DFT results

α-cristobalite SiO2(101) at a single-silanol coverage of 4.9 groups/nm², etch step (*NH)SiF(CH3)2 + HF(g) → *NH2 + SiF2(CH3)2(g) (HF breaking the last Si-N back bond), 1.63 nm² cell by r2SCAN+rVV10 -> ZPE correction to the activation energy from the adsorbed state -0.06 eV, zero-point vibrational energy (ZPVE) contribution to the transition state energy relative to isolated reactants 0.02 eV, ZPE correction to the reactant adsorption energy 0.08 eV, zero-point vibrational energy (ZPVE) correction to the reaction energy, with reactants and products at infinite separation 0.07 eV
α-Al2O3(0001) bearing 15.3 bridging OH per nm² (hydroxylated), reaction O-H* + InMe2(dmp) → O-InMe(dmp)* + CH4 (first ligand exchange; dmp = 3-dimethylaminopropyl), 1.37 nm² cell by r2SCAN+rVV10 -> zero-point energy correction to the activation barrier from the adsorbed state -0.13 eV, ZPE contribution to the barrier height measured from the separated reactants -0.11 eV, ΔE_ZPE of reaction, separated products minus separated reactants -0.03 eV